DFT-PBE predicts that cubic Pt [Fm-3m, cubic] has a lattice constant a of 3.968 Å, a density of 20.74 g/cm³, a mean distance to the nearest neighbour of 2.806 Å and a shortest distance from Pt to another atom of 2.806 Å. In experiments on Pt (Fm-3m), a = 3.924 Å (cubic) and the density is 21.5 g/cm³ (fc cubic, 293 K).
DFT-PBE predicts that orthorhombic Ge2N2O [Imm2, orthorhombic] (uniaxially strained by -1.5% along [010]) has a lattice constant a of 3.099 Å, a lattice constant b of 9.189 Å, a lattice constant c of 4.963 Å, a density of 4.448 g/cm³, a mean distance to the nearest neighbour of 1.806 Å and a shortest distance from Ge to its first shell of neighbours of 1.779 Å.
DFT-PBE predicts that Ni2In-type Co2Ge (at 8 GPa) has a lattice constant a of 3.957 Å, a lattice constant c of 4.934 Å, a density of 9.457 g/cm³, a mean distance to the nearest neighbour of 2.345 Å, a shortest distance from Co to its first shell of neighbours of 2.284 Å and a longest distance from Co to its first shell of neighbours of 2.596 Å. In the lab, Co2Ge (NiAs type, P63/mmc) at ambient pressure shows a = 3.93, c = 5 Å (composition may deviate from nominal). In the lab, Co2Ge (hexagonal, P63/mmc) at ambient pressure shows a density of 8.91 g/cm³.
DFT-r2SCAN gives Ba3MgNb2O9 [P-3m1] (at 5 GPa) a lattice constant a of 5.720 Å, a lattice constant c of 7.020 Å, a density of 6.396 g/cm³, a mean distance to the nearest neighbour of 2.148 Å, a shortest distance from O to its first shell of neighbours of 1.917 Å and a longest distance from O to its first shell of neighbours of 2.081 Å. Experiment gives Ba3MgNb2O9 (1:2 ordered hexagonal perovskite, P-3m1) at ambient pressure a density of 6.236 g/cm³ (theoretical density from lattice parameters). Experiment gives Ba3MgNb2O9 (hexagonal perovskite, P-3m1) at ambient pressure a = 5.77, c = 7.08 Å (ceramic, X-ray diffraction).
DFT-PBE gives tetragonal Nb2MnC2 [P4/mbm, tetragonal] a lattice constant a of 5.955 Å and a lattice constant c of 3.115 Å.
DFT-PBE gives rhombohedral AgInTe2 [R3m, rhombohedral] (+1.6% isotropic strain within the (11-20) plane) a lattice constant a of 4.707 Å, a lattice constant c of 22.83 Å, a density of 5.525 g/cm³, a mean distance to the nearest neighbour of 2.815 Å, a shortest distance from In to its first shell of neighbours of 2.780 Å and a longest distance from In to its first shell of neighbours of 2.989 Å. In the lab, unstrained AgInTe2 (chalcopyrite, I-42d) shows a density of 6.12 g/cm³ (X-ray).
DFT-PBE gives orthorhombic TaMo2 [Fmmm, orthorhombic] (+1.5% isotropic strain within the (001) plane) a lattice constant a of 3.253 Å, a lattice constant b of 4.665 Å, a lattice constant c of 13.28 Å, a density of 12.29 g/cm³, a mean distance to the nearest neighbour of 2.716 Å and a shortest distance from Mo to its first shell of neighbours of 2.687 Å.
DFT-PBE predicts that monoclinic ZrPtAs2Cl2 [P2/m, monoclinic] has a lattice constant a of 6.205 Å, a lattice constant b of 3.953 Å, a lattice constant c of 6.319 Å, a density of 6.144 g/cm³, a mean distance to the nearest neighbour of 2.510 Å and a β of the conventional cell of 117.8 °.